## B₃NP₂ (Imm2), uniaxial strain ε = +2.4% along [001]
HSE06 results
calculated Eg (direct): 2.005 eV